Crystal & Symmetry & Functional & Theoretical widest gap near the Fermi level [eV] & Theoretical gap between filled and empty levels [eV] \\
\hline
MgCdHgTe3 & P-4m2 & r2SCAN0 & 2.146 & 2.146 \\